Calculated properties

SrRhBi2 [Immm] by r2SCAN+rVV10 → ρλ product along the least favorable axis 30.9 ×10⁻¹⁶ Ω m²
HfNi12Zn3 [P4/mmm] by r²SCAN → ρλ product along the least favorable axis 30.0 ×10⁻¹⁶ Ω m², current spin polarization 11 %
Ta7Ir6B8 [P6/m] by r²SCAN → ρλ product along the least favorable axis 38.3 ×10⁻¹⁶ Ω m²
Ti4AgZn5 [P4/mmm] by r²SCAN → ρλ product along the least favorable axis 53.2 ×10⁻¹⁶ Ω m²
Fe14GaGe [Cmmm] by r²SCAN → ρλ product along the least favorable axis 13.6 ×10⁻¹⁶ Ω m², current spin polarization 59 %
Ce2C2Cl [C2/c] by r²SCAN → ρλ product along the least favorable axis 626 ×10⁻¹⁶ Ω m²
Cu2Zn7Ga2 [C2/m] by r²SCAN → ρλ product along the least favorable axis 14.3 ×10⁻¹⁶ Ω m²
Sc4ZrAl5 [P4/mmm] by r²SCAN → ρλ product along the least favorable axis 36.8 ×10⁻¹⁶ Ω m²
Cu2MnGaS4 [I-42m] by r²SCAN → ρλ product along the least favorable axis 37.3 ×10⁻¹⁶ Ω m², current spin polarization 100 %
Sc6PtGe2Se3 [C2/m] by r²SCAN → ρλ product along the least favorable axis 43.9 ×10⁻¹⁶ Ω m², current spin polarization -6 %
Sc5CoPt2In2 [P4/mbm] by r²SCAN → ρλ product along the least favorable axis 27.0 ×10⁻¹⁶ Ω m²
LaNiRhSnP [P4/nmm] by r²SCAN → ρλ product along the least favorable axis 18.8 ×10⁻¹⁶ Ω m²